formula  symmetry  case  theory  remark  result
InCsO<sub>2</sub>  R-3m  -  r2SCAN  doubtful: two programs disagree under PBEsol  hole mass (harmonic mean over directions) 0.985 m_e
AgNb<sub>5</sub>  Cmmm  +3% uniaxial strain along [100]  r2SCAN  -  volume 18.0 Å³/atom